Computed values

AlAs, complex of a tellurium atom occupying an arsenic lattice site and interstitial hydrogen (Te_As–H_i), charge 0, C3v symmetry
functional: PBEsol at r²SCAN's lattice
defect bond length d_H-Al from a single-k-point calculation in the 64-site supercell: 1.707 Å